First-principles data

r2SCAN+D4 predicts that Bi20Se3 (space group R-3m) has a shear modulus of 16 GPa and a Young's modulus of 42 GPa.

r2SCAN+rVV10 predicts that CaY3ZnInSe8 (space group R3m) has a volume of 27.5 Å³/atom.

r2SCAN predicts that Ba7PbO8 (space group R3m) has a formation energy of -2.57 eV/atom.

r2SCAN predicts that CuP15 (space group P-1) has a bulk modulus of 21 GPa.